Computed values

When Bi2In2Se5 (space group P-3m1, #164) (temperature: 300) is calculated with Boltzmann equation in PET-MAD, on a structure that the potential relaxed and DFT didn't, the ratio of coherences' conductivity κC to total lattice thermal conductivity at 300 K (Boltzmann equation, machine-learned force field) is 3.45 %, the fractional four-phonon scattering rate Γ4/Γ_tot of heat-carrying phonons at 300 K from the Boltzmann transport equation (BTE) using an ML interatomic potential is 8.3 %, the mean free path above which phonons carry half of the heat at 300 K (Boltzmann transport, machine-learned potential) is 34.3 nm, the lattice thermal conductivity along the a axis at 300 K from the Boltzmann transport equation with a machine learning interatomic potential is 4.51 W/m·K, the lattice contribution to the thermal conductivity along b at 300 K (Boltzmann transport, ML interatomic potential) is 4.51 W/m·K and the lattice contribution to the c-axis thermal conductivity at 300 K from Boltzmann transport theory with a machine learning potential (MLP) is 0.44 W/m·K.